Computed values

Sc_{Ga} in beta-gallia (Wyckoff position 4i, 6-fold coordinated by O, average bond length 2.00 Å) was studied in HSE06 (remark: this charge state isn't settled), where its nearest-neighbour Sc–O distance, charge state +1 equals 2.01 angstrom, its off-centre displacement of the Sc atom at charge +1 equals 0.08 angstrom, its nearest-neighbour Sc–O distance, charge state 0 equals 2.01 angstrom and its off-centre displacement of the Sc atom at charge 0 equals 0.05 angstrom.
Within HSE06, Sc_{Ga} in rhombohedral ZnInGaO4 (indium gallium zinc oxide) (R3m, No. 160) is found to have a nearest-neighbour Sc–O distance, charge state 0 of 1.99 angstrom and an off-centre displacement of the Sc atom at charge 0 of 0.02 angstrom.
Within HSE06, Sc_{Y} in cubic yttrium(III) oxide (Wyckoff 8a site, 6-fold coordinated by O, mean neighbour distance 2.28 Å) (remark: this charge state isn't settled) is found to have a nearest-neighbour Sc–O distance, charge state +2 of 2.00 angstrom and an off-centre displacement of the Sc atom at charge +2 of 0.34 angstrom.
Within HSE06, Sc_{Te} in α-tellurium dioxide (remark: this charge state isn't settled) is found to have a nearest-neighbour Sc–O distance, charge state +3 of 2.07 angstrom, an off-centre displacement of the Sc atom at charge +3 of 1.24 angstrom, a nearest-neighbour Sc–O distance, charge state +2 of 2.07 angstrom, an off-centre displacement of the Sc atom at charge +2 of 0.75 angstrom, a nearest-neighbour Sc–O distance, charge state -1 of 1.92 angstrom and an off-centre displacement of the Sc atom at charge -1 of 0.10 angstrom.